With r2SCAN meta-GGA, we obtain for Be₃N₂ [R3̄c] a magnetic moment per atom of 0.00 μB/atom.
Calculations on a (411)-oriented Zr₅AgIn₂ surface [I4/mcm] with r2SCAN meta-GGA yield an electron work function of 3.87 eV.
Calculations on Sr₂Mg₁₂Mn₄Rh₉Pd₈ [P3̄m1] with r²SCAN+rVV10 yield a mean atomic volume of 16.8 Å³ per atom.
Calculations on Sc₅Ti₄N₇ [C2/m] with r2SCAN meta-GGA yield a formation enthalpy of -1.87 eV/atom.
Calculations on orthorhombic KCN [Pmmn] with r²SCAN+rVV10 yield a formation enthalpy of -0.38 eV/atom. Measurements on KCN (Fm-3m) find a formation enthalpy of -113 kJ/mol, or -0.3904 eV/atom (298 K).
Calculations on a (010)-oriented La₃GaC surface [Pnma] with r2SCAN meta-GGA yield a surface formation energy of 0.83 J m-2.
Calculations on TiTa₅Re₁₀N₂₄ [P1̄] with r2SCAN meta-GGA yield a mean atomic volume of 11.0 Å³ per atom.
Calculations on MnCoP [Pnma] with r2SCAN meta-GGA yield a formation enthalpy of -0.64 eV/atom.